Calculated properties

Formula; Case; Theory; Remark; Result
CH3OH* decomposition to CH2OH* + H* over Ru(10-15) in the presence of coadsorbed ethylcyclopentadienyl (EtCp) at 1.8 nm⁻²; slab area 1.69 × 10⁻¹⁴ cm² per cell; r²SCAN+rVV10//rev-vdW-DF2; "the same calculation in rev-vdW-DF2 missed its lab check on clean surfaces' barriers; any barrier to entering the layer is left out"; ETS − E(gas-phase reactant) -0.31 eV
the reaction MoH2(EtCp)2* → MoH2(cyclo[C(CH2CH2)CHCHCHCH])(EtCp)* + H* on Mo(110) precovered with 9.1 NH per nm²; 1.75 nm² cell; r²SCAN+rVV10//rev-vdW-DF2; "the same calculation in rev-vdW-DF2 missed its lab check on clean surfaces' barriers; the layer has a lower arrangement that the search missed; the program warned about an electronic state; the layer rearranges into a higher form than its reference, and a lower one may exist"; "ETS − E(gas-phase reactant) -1.66 eV; TS energy shift, covered minus clean surface, gas-referenced 2.84 eV"